Calculated properties

ordered Hf1.5Ti0.5Sb (space group Immm) | r2SCAN | formation energy from the elements -0.55 eV atom⁻¹